DFT results

Calculations on the aqueous SiH2(GeH3)-GeH3 + F⁻ reaction (Si–Ge cleavage, SiGe cluster model) (associative pathway, 4 additional explicit waters, etchant concentration 1 mol/L) with ωB97M-V/C-PCM//B3LYP-D4 (remark: this method missed its lab check) yield a ΔGRC relative to isolated reactants (T = 25 °C) of 37.2 kJ mol⁻¹, a Gibbs free energy of the first transition state (Si-F bond formation) relative to the separated reactants at 25 °C of 50.0 kJ mol⁻¹, a Gibbs free energy of the first intermediate (adduct) relative to the separated reactants at 25 °C of 40.6 kJ mol⁻¹, a relative Gibbs energy ΔG of INT2 (bond cleaved, incoming group bound to the central atom, 25 °C, separated reactants as zero) of 59.0 kJ mol⁻¹, a Gibbs free energy of intermediate 3 (bond cleaved, new group on the central atom) relative to the separated reactants at 25 °C of 52.3 kJ mol⁻¹ and a G_rel of the 4th TS (H transfer, 25 °C, zero at separated reactants) of 66.6 kJ mol⁻¹.